Calculated properties

Within r2SCAN+rVV10, Rb2CoVS4 (Fddd) is found to have a nearest neighbours (V–S) of 2.18 Å, a nearest neighbours (Co–S) of 2.24 Å and a nearest neighbours (Rb–S) of 3.38 Å.